DFT results

According to PBEsol, neutral O at an interstitial site in americium chloride (AmCl3) (P63/m) (24 atoms per supercell) (remark: doubtful) has an electronic density of states near the Fermi level (within about 0.4 eV) of 1.614 states/eV per atom, a DOS spin polarization near E_F of 100 % and a net spin magnetization integrated over the cell of 34 Bohr magnetons.
At the MACE-MPA-0 (machine-learned potential) level, intermetallic Sc5CoAg4(101) surface (P4/mmm) (9.6 Å thick film) shows a surface energy γ of 1.20 J m-2.
At the HSE06 level, Ac2PH2Br (P-3m1) shows a computed largest eigenvalue gap in the neighborhood of the Fermi level of 2.282 eV and a computed ε(lowest unoccupied) − ε(highest occupied) of 2.282 eV.
At the HSE06 level, Tl2CrFI3 (Immm) shows a maximum local spin moment of 3.337 Bohr magnetons.
According to HSE12s, Hf10Ge7 (P-31m) has an electronic density of states near the Fermi level (within about 0.4 eV) of 0.436 states/eV per atom.
According to Stillinger-Weber (force field), Cd6S2Se3Te (P31m) has a mean atomic volume of 27.6 A^3/atom.
According to r²SCAN, Sc replacing vanadium in D022 Al3V (substitution level 1/9) has an electronic density of states near the Fermi level (within about 0.4 eV) of 0.288 states/eV per atom.
According to r²SCAN, neutral antisite Si on the Mg sublattice in barium magnesium silver silicide (BaMg2AgSi) (I4mm) (25-atom supercell, referenced to the pure elements) has an energy of formation of 0.40 eV.
At the PBEsol level, intermetallic Pt5PdCu6(001) surface (P2/m) (6.5 Å thick film) shows a surface energy γ of 1.73 J m-2.
According to HSE06, Mg replacing Sr in tetragonal perovskite HfSrO3 (substitution level 1/6) (remark: doubtful: the cell's symmetry or starting geometry may have kept it from a lower structure) has a substitutional energy of 2.90 eV.
At the PBEsol level, gallium vanadium oxide (GaVO4) (C2/m) (remark: doubtful) shows an electron band mass of 1.72 m_0.
According to r²SCAN, the (100) facet of potassium copper niobium sulfide (K2CuNbS4) (Fddd) (5.5 Å thick film) has a mean nearest-neighbour distance of 2.460 Å, a slab thickness between the outermost nuclei of 6.109 Å and a smallest interatomic separation of 2.164 Å.